Computed values

According to DFT (PBEsol), B(i) diffusion in gold in Fm-3m (path: the lowest for long-range travel) (remark: this method missed its lab check) has a lowest principal value of the saddle's elastic dipole less the ground state's orientation average (positive if it expands the crystal) of -1.5 eV, a middle principal value of the saddle's elastic dipole less the ground state's orientation average (positive if it expands the crystal) of 5.7 eV and a highest principal value of the saddle's elastic dipole less the ground state's orientation average (positive if it expands the crystal) of 5.7 eV.
According to DFT (r2SCAN), F migration by the interstitial mechanism in Mo in Im-3m (path: the lowest for long-range travel) (remark: the same calculation in PBEsol missed its lab check) has a lowest principal value of the saddle's elastic dipole less the ground state's orientation average (positive if it expands the crystal) of -6.7 eV, a middle principal value of the saddle's elastic dipole less the ground state's orientation average (positive if it expands the crystal) of 0.5 eV and a highest principal value of the saddle's elastic dipole less the ground state's orientation average (positive if it expands the crystal) of 6.6 eV.
At the DFT (r2SCAN) level, migration of the Mn(Ir)–V(Ir) pair in fcc iridium in Fm-3m (path: the lowest for long-range travel) (remark: a rival form or path lies close; the same calculation in PBEsol missed its lab check) shows a lowest principal value of the saddle's elastic dipole less the ground state's orientation average (positive if it expands the crystal) of -3.0 eV, a middle principal value of the saddle's elastic dipole less the ground state's orientation average (positive if it expands the crystal) of 3.8 eV and a highest principal value of the saddle's elastic dipole less the ground state's orientation average (positive if it expands the crystal) of 15.8 eV.
According to DFT (r2SCAN), Zn migration by the interstitial mechanism in diamond cubic Si in Fd-3m (path: the lowest for long-range travel, charge 0) (remark: this method missed its lab check) has a lowest principal value of the saddle's elastic dipole less the ground state's orientation average (positive if it expands the crystal) of -9.2 eV, a middle principal value of the saddle's elastic dipole less the ground state's orientation average (positive if it expands the crystal) of 6.4 eV and a highest principal value of the saddle's elastic dipole less the ground state's orientation average (positive if it expands the crystal) of 6.4 eV.
According to hybrid DFT (HSE06), B(i) diffusion in C-type scandia (path: the lowest for long-range travel, charge +3) (remark: a rival form or path lies close; not checked against measurements) has a lowest principal value of the saddle's elastic dipole less the ground state's orientation average (positive if it expands the crystal) of -11.0 eV, a middle principal value of the saddle's elastic dipole less the ground state's orientation average (positive if it expands the crystal) of 1.6 eV and a highest principal value of the saddle's elastic dipole less the ground state's orientation average (positive if it expands the crystal) of 2.6 eV.
According to hybrid DFT (HSE06), Li(i) diffusion in c-boron arsenide (path: the lowest for long-range travel, charge +1) (remark: not checked against measurements) has a lowest principal value of the saddle's elastic dipole less the ground state's orientation average (positive if it expands the crystal) of -2.2 eV, a middle principal value of the saddle's elastic dipole less the ground state's orientation average (positive if it expands the crystal) of 4.7 eV and a highest principal value of the saddle's elastic dipole less the ground state's orientation average (positive if it expands the crystal) of 4.7 eV.
At the hybrid DFT (HSE06) level, B migration by the interstitial mechanism in wurtzite GaN in P63mc (path: the lowest for long-range travel within one plane, charge +3) (remark: a rival form or path lies close; not checked against measurements) shows a lowest principal value of the saddle's elastic dipole less the ground state's orientation average (positive if it expands the crystal) of -3.0 eV, a middle principal value of the saddle's elastic dipole less the ground state's orientation average (positive if it expands the crystal) of -0.6 eV and a highest principal value of the saddle's elastic dipole less the ground state's orientation average (positive if it expands the crystal) of 7.9 eV.
At the DFT (r2SCAN) level, Cr(i) diffusion in ordered Hf0.5Zr0.5O2 in Pc (an ordered alloy, path: the lowest for long-range travel along one line, charge 0) (remark: a change of spin could lower the barrier; a rival form or path lies close; the supercell may bias an open shell's anisotropy; not checked against measurements) shows a lowest principal value of the saddle's elastic dipole less the ground state's orientation average (positive if it expands the crystal) of -2.5 eV, a middle principal value of the saddle's elastic dipole less the ground state's orientation average (positive if it expands the crystal) of 6.8 eV and a highest principal value of the saddle's elastic dipole less the ground state's orientation average (positive if it expands the crystal) of 19.4 eV.